LAK on r2SCAN geometries predicts that an O atom (bonded to 1 In and 2 Ga; 3.38 Å from the defect) at an O vacancy holding one H (charge -1; as H on metal; the missing O was bonded to 1 In, 1 Ga and 2 Zn; nearest metals Ga at 1.7 Å, Zn at 1.9 Å, In at 2.4 Å, Zn at 2.5 Å and Ga at 3.5 Å) in a-InGaZnO<sub>4</sub> cooled at a rate of 3 × 10¹² K/s (remark: such values missed their lab check; a learned potential made the glass; it may ionize in a larger cell; metals trap two of the electrons, and in HSE06 such forms are almost never as stable as charge +1) has a quadrupole coupling C_Q of ¹⁷O of 3.91 MHz.